Computed values

CoBO2F (C2) by r2SCAN+rVV10 => formation energy from the elements -2.10 eV per atom
PdCo2Ti (P4/mmm), kelvin: 600 by PBEsol+DMFT at 600 K => magnetic-ion PDOS normalized to the total DOS at the poorer DMFT gap edge (0 when the gap is absent or determined by a wide band) 0.0 %
Ru2Sc3AgTe3 (Imm2) by r2SCAN meta-GGA => ρ_calc 7.13 g/cm³, signed distance to the hull of all other phases (positive above) 228 meV atom⁻¹, energy of cohesion 4.53 eV per atom
CsCl-type sodium fluoride by HSE06 hybrid DFT => theoretical min. direct gap 8.46 eV, ρ_calc 3.10 g/cm³, signed distance to the hull of all other phases (positive above) 161 meV atom⁻¹; vs measured: NaF (Fm-3m): band gap = 11.5 eV; NaF (villiaumite, Fm-3m): density = 2.78 g/cm³